* In₂Pd₈S (space group No. 123): DFT-r2SCAN absorption cross section per particle volume (C_abs/V) for a small sphere immersed in water, 400 to 700 nm 18 μm²/μm³, absorption cross section per particle volume (C_abs/V) for a small sphere immersed in water, 700 to 1350 nm 3.6 μm²/μm³
* LiGdPtSn (space group F-43m): r2SCAN shifted to the HSE06 gap refractive index in the long-wavelength limit 4.26, electronic dielectric constant 18.2, n at 589 nm 5.17, direct absorption edge (α = 1 μm⁻¹) 1.47 eV, theoretical onset energy in excess of the band gap Eg 0.50 eV, direct absorption edge (α = 10 μm⁻¹) 1.52 eV
* Ni₈Pd (space group No. 139): DFT-r2SCAN PDOS(EF) of nickel 3d orbitals per eV per atom of Ni 1.18, PDOS(EF) of palladium 4d orbitals per eV per atom of Pd 0.45
* hafnium disilicide (HfSi₂) (space group No. 70): DFT-r2SCAN shear modulus 111 GPa, E-modulus 264 GPa, lateral contraction ratio ν 0.19, density 8.12 g/cm^3, modulus of hydrostatic compression 139 GPa, A^U 0.34 [measured: HfSi2 (Cmcm): density = 8.03 g/cm³ (theoretical density)]